According to r²SCAN, ZrSnO4 (zirconium tin oxide) (No. 65) has a bulk modulus B of 209 GPa. At the HSE level, ZnSnTcN3 (zinc tin technetium nitride) (No. 21) shows a theoretical VBM–CBM gap of 0.00 eV. According to r2SCAN+rVV10, CsPrMgS3 (cesium praseodymium magnesium sulfide) (No. 63) has a crystallographic density D_x of 3.65 g cm⁻³ and a ΔE vs. competing phases of 55 meV per atom. According to Boltzmann equation in PET-MAD, on a structure that the potential relaxed and DFT didn't, beryllium aluminum oxide (BeAl2O4) (No. 62) (temperature: 300) has an average lattice thermal conductivity at room temperature from the Boltzmann transport equation with a machine-learned potential of 26.12 W/m·K, a MLIP-BTE lattice thermal conductivity κ_L in the best-conducting direction at room temperature of 30.97 W/m·K, a lowest principal lattice thermal conductivity (LTC) at room temperature from a phonon BTE calculation with a machine learning potential (MLP) of 18.73 W/m·K, a lattice thermal conductivity anisotropy ratio κ_max/κ_min at room temperature (BTE, machine-learned potential) of 1.65, an isotropic average of κ_l at room temperature in the absence of isotopic disorder (MLFF-based Boltzmann transport calculation) of 26.14 W/m·K and a mean relative phonon linewidth at room temperature (BTE, machine-learning potential) of 0.66 %. Measurements on it find a thermal conductivity of 0.23 W/(cm K) (alexandrite, 300 K). At the r²SCAN level, Si(BO3)F (No. 146) shows a static k value of 3.0. According to PBE0, hafnium pyrophosphate (HfP2O7) (No. 2) has a formation energy of -2.81 eV/atom. According to Boltzmann equation in r2SCAN+rVV10, AlSiS3 (C2/m) (temperature: 300) has an average κ_lat (r2SCAN+vdW, 300 K) of 13.2 W/m·K, a lattice thermal conductivity along the least conductive direction at room temperature (BTE, r2SCAN) of 2.87 W/m·K, a r2SCAN Boltzmann-transport lattice thermal conductivity anisotropy (highest/lowest direction) at room temperature of 6.93, a mean relative phonon linewidth at room temperature (BTE, r2SCAN) of 1.11 % and a r2SCAN BTE coherent share of κ_lat at room temperature of 2.14 %. At the r²SCAN level, the (110) surface plane of CsAlSi16 (cesium aluminum silicide) (No. 227) (remark: may be polar) shows a surface energy γ of 1.12 J/m2. According to r²SCAN, HoMgRuH6 (holmium magnesium ruthenium hydride) (No. 216) has a crystallographic density D_x of 6.18 g cm⁻³, a ΔE vs. competing phases of 48 meV per atom and a density of states at the Fermi level of 0.27 per eV per atom. According to r²SCAN, the Th-Zr-Pd compound ThZr2Pd (No. 63) has a theoretical VBM–CBM gap of 0.00 eV. According to r2SCAN+rVV10, the (331) surface plane of Ta-Zn compound TaZn2 (No. 227) has a surface energy γ of 2.58 J/m2. According to r²SCAN, LiVN2 (lithium vanadium nitride) (No. 122) has a shear modulus G of 54 GPa and a modulus of elasticity of 135 GPa. At the r2SCAN, with independent particles level, the La-Pd-Ga compound La3Pd6Ga2 (No. 229) shows a film k at 193 nm of 1.70 and a real part of the film's complex refractive index at 193 nm of 1.11. At the r²SCAN level, Ti2InN MAX phase shows a shear modulus G of 97 GPa and a modulus of elasticity of 239 GPa. According to r²SCAN, KCu3Se2 (potassium copper selenide) (No. 164) has a high-frequency dielectric constant ε_∞ (r2SCAN) of 5.96. At the GGA-PBEsol level, La7Mg2N8 (lanthanum magnesium nitride) (No. 164) shows a net magnetic moment μ of 0.00 μB/atom.